Calculated properties

When TaNb₃As₂P₂ [C2, monoclinic] (+3% biaxial strain parallel to (001)) is calculated with r2SCAN meta-GGA, the longest distance from P to its first shell of neighbours is 2.651 Å and the strain normal to the (001) plane is -1.235 %.
When Sc₂PSe [Pmmn, orthorhombic] (+1.5% biaxial strain parallel to (001)) is calculated with r2SCAN meta-GGA, the longest distance from P to its first shell of neighbours is 2.725 Å and the strain normal to the (001) plane is -0.915 %.
We ran r2SCAN meta-GGA on GaAl₄BP₆ [Cm, monoclinic] (under uniaxial strain of +3% in the [010] direction) and found that its longest distance from P to its first shell of neighbours is 2.427 Å and its mean transverse strain is -0.631 %.
We ran r2SCAN meta-GGA on Ga₂Al₆N₆AsP [Cm, monoclinic] (under uniaxial strain of +1% in the [100] direction) and found that its longest distance from P to its first shell of neighbours is 2.293 Å and its mean transverse strain is -0.209 %.
When In₃GaP₃Sb [Cm, monoclinic] (under uniaxial strain of -1.5% in the [010] direction) is calculated with r2SCAN meta-GGA, the longest distance from P to its first shell of neighbours is 2.647 Å and the mean transverse strain is 0.379 %.
When Ga₆AlPSb₆ [Imm2, orthorhombic] (-1% biaxial strain parallel to (001)) is calculated with HSE06 hybrid DFT, the longest distance from P to its first shell of neighbours is 2.472 Å and the strain normal to the (001) plane is 0.864 %.
We ran rVV10 on CH₇P₇O₄ [Pc, monoclinic] (under an applied pressure of 1.5 GPa) and found that its longest distance from P to its first shell of neighbours is 2.296 Å and its change in volume is -8.039 %.
When La₄Cu₄As₃P [Imm2, orthorhombic] (under an applied pressure of 6 GPa) is calculated with r2SCAN meta-GGA, the longest distance from P to its first shell of neighbours is 2.302 Å and the change in volume is -5.496 %.